First-principles data

We ran r²SCAN on Ni2PtCo3 in P2/m, no. 10 and found that its incompressibility is 221 GPa.
When SrYF5 in C2/c is calculated with PET-MAD-S 1.6 (machine-learned potential), the V/N is 13.6 A^3/atom.
We ran HSE06 on Ba2CuCd4Al3 in P-4m2 and found that its computed energy band gap is 0.00 eV.
When ScAsS4 in I-4, no. 82 is calculated with HISS+SOC, the CBM effective mass is 0.75 mₑ.
We ran M08-HX on GeSc4Se7 in P-3m1, no. 164 (uniaxial strain ε = +2.25% along [11-20]) and found that its computed min. direct gap is 3.961 eV.
When MgLaCo2Sb2 in P-3m1 is calculated with WC, the density of states within about 0.2 eV of the Fermi energy is 0.660 states/eV per atom.
When CuYS2 in C2/m, no. 12 is calculated with GGA-PBEsol, the polycrystalline transverse sound velocity is 2.732 km/s and the Debye characteristic temperature from elastic data is 336.1 K.
We ran LDA on BiInSe2 in R3m, no. 160 (uniaxial strain ε = +0.5% along [1-100]) (remark: doubtful: the k-points may have missed a band edge, or a crossing of bands) and found that its computed min. direct gap is 0.398 eV.
When Zn3Pt3La2 in Amm2, no. 38 is calculated with MACE-MPA-0 (machine-learned potential) (remark: without LO-TO splitting), the highest optical phonon frequency at Γ is 156 cm^-1.
We ran PET-MAD-S 1.6 (machine-learned potential) on HfTa3C2 in C2/m and found that its incompressibility is 216 GPa.
When Sr2ScAuO6 in Fm-3m (at 6 GPa) is calculated with mTASK (remark: doubtful), the direction-averaged hole mass mh (harmonic mean) is 2.151 mₑ.
When Mo3TaS7Te in P3m1, no. 156 (sheared by +6.75% between the [11-20] and [1-100] axes) is calculated with mBEEF, the density of states within about 0.4 eV of the Fermi energy is 0.232 states/eV per atom.
When Al2Cr3HfC2 in P3m1, no. 156 is calculated with HSE06, the incompressibility is 190 GPa.
When SnSe in Pm-3m is calculated with GGA-PBEsol, the density of states within about 0.2 eV of the Fermi energy is 0.512 states/eV per atom.
We ran rev-vdW-DF2 on Mn2GeCl6 in P-31m, no. 162 and found that its magnetic moment is 1.11 μ_B/atom.
We ran MACE-MPA-0 (machine-learned potential) on TlCuRb2F6 in Fm-3m, no. 225 and found that its V/N is 17.5 A^3/atom.
When Pd10CdGaAs2 in Pmmm is calculated with r²SCAN+rVV10, the density of states within about 0.4 eV of the Fermi energy is 0.299 states/eV per atom.
When Sr2ZrSnO6 in Fm-3m is calculated with GGA-PBEsol, the V/N is 13.7 A^3/atom.
When Ga2SSe2 in C2/m, no. 12 is calculated with TASK, the direction-averaged hole mass mh (harmonic mean) is 0.548 mₑ.
We ran vdW-DF-cx on Cu2Ge2SSe3 in Cmmm, no. 65 and found that its computed energy band gap is 0.00 eV.
When CuCo5P in P4/mmm, no. 123 is calculated with SevenNet-l3i5 (machine-learned potential), the wavenumber of the lowest-lying optical phonon at the Brillouin zone centre (negative if imaginary) is 127.7 cm^-1.
When FeAs3O7 in C2221 is calculated with r²SCAN (remark: not the ground state; doubtful: it relaxed to a cell whose proportions differ from the given one's by over 8%), the formation energy is -1.08 eV atom⁻¹.
We ran optB88-vdW on Sn2Ta in Fddd, no. 70 and found that its density of states within about 0.4 eV of the Fermi energy is 0.520 states/eV per atom.
We ran TM on GaNi5Si in P4/mmm, no. 123 and found that its formation energy is -0.37 eV atom⁻¹.
We ran GGA-PBEsol on HfSi5CGe5 in P3m1, no. 156 and found that its formation energy is 0.33 eV atom⁻¹.
We ran GFN1-xTB (tight binding) on Co3Si in P63/mmc, no. 194 (uniaxial strain ε = +1.5% along [1-100]) and found that its E_strained − E_unstrained is 1.690 meV per atom and its uniaxial stress (+ tensile, − compressive) is 3.061 GPa.
When Ba3SSe2 in P-3m1, no. 164 is calculated with PBEsol0, the computed min. direct gap is 3.674 eV.
When InB5N4P2 in P-6m2, no. 187 is calculated with rSCAN, the computed energy band gap is 0.00 eV.
When Bi2CoZr3Hf3 in P-62m, no. 189 ((0001) biaxial strain, ε = +1%) is calculated with r²SCAN, the ε⊥ (normal to the (0001) plane) is -0.848 %.
When Al2Ag6Ni3Ir in P3m1, no. 156 is calculated with GGA-PBEsol, the density of states within about 0.4 eV of the Fermi energy is 0.624 states/eV per atom.
When Sb2S7 in P-1, no. 2 ((001) biaxial strain, ε = -1%) is calculated with LAK, the computed min. direct gap is 1.580 eV.
We ran HSE06 on TaRbCl6 in R-3m, no. 166 (remark: doubtful: two programs disagree under PBEsol) and found that its V/N is 31.5 A^3/atom.